Q: What does GFN1-xTB (tight binding) give for NiSi2 in Fm-3m (+1% biaxial strain in the (110) plane)?
A: The elastic strain energy is 0.779 meV atom⁻¹ and the avg. in-plane stress (+ = tension) is 0.745 GPa.

Q: What does r2SCAN give for Y2OTe2 in P-6m2 (+2% strain along the [0001] axis, no transverse cell relaxation)?
A: The mean nearest-neighbour distance is 2.744 Å, the shortest Te nearest-neighbour distance is 3.032 Å and the longest Te–neighbour distance in the first coordination sphere is 3.144 Å.

Q: What does PBEsol give for YLuSi2O7 in C2?
A: The hole effective mass mh* harmonically averaged over directions is 2.529 mₑ.

Task: estimate the PBE result for WTa3O8 in Pmmm (+1.6% strain along the [100] axis, no transverse cell relaxation).
Answer: mean nearest-neighbour distance 2.032 Å, shortest Ta nearest-neighbour distance 2.027 Å and longest Ta–neighbour distance in the first coordination sphere 2.088 Å

Task: estimate the LDA result for ordered Ge0.75Si0.25 in P-3m1 (-1% (11-20) biaxial strain).
Answer: lattice constant a 3.900 Å, c-axis lattice parameter 12.81 Å, ρ_calc 4.803 g/cm^3, mean nearest-neighbour distance 2.386 Å, shortest Ge nearest-neighbour distance 2.379 Å and longest Ge–neighbour distance in the first coordination sphere 2.429 Å

Q: What does r²SCAN+rVV10 give for Mo3WTe8 in Imm2 (+2% biaxial strain in the (010) plane)?
A: The longest Te–neighbour distance in the first coordination sphere is 2.742 Å and the (010) out-of-plane strain is -1.029 %.

Q: What does LDA give for lonsdaleite (C) (remark: without LO-TO splitting)?
A: The top zone-centre optical mode is 1336 cm⁻¹.
When C (diamond, Fd-3m) is measured, the highest zone-centre phonon is 1332 cm⁻¹ (single crystal, T2g, Raman).

Q: What does PBE give for LaYAlScO6 in R3?
A: The stiffness matrix element C13 is 56.28 GPa, the stiffness matrix element C33 is 202.6 GPa, the stiffness matrix element C44 is 47.58 GPa, the Poisson's ratio νH in the Hill approximation is 0.285, the speed of sound (longitudinal, polycrystalline) is 6.641 km s⁻¹ and the transverse acoustic velocity vT in polycrystalline form is 3.640 km s⁻¹.